DFT results

m-HfO2, interstitial O neighboring a Ti dopant on a Hf site, q = +2, point group C1
functional: HSE06 at r²SCAN's lattice
mean distance from O to 2 O neighbours (for the defect's O): 1.428 Å

monoclinic ZrO2 in P21/c, Ti on Zr's site next to interstitial O, charge +2, C1 symmetry
functional: PBEsol at r²SCAN's lattice
mean distance from O to 2 O neighbours (for the defect's O): 1.466 Å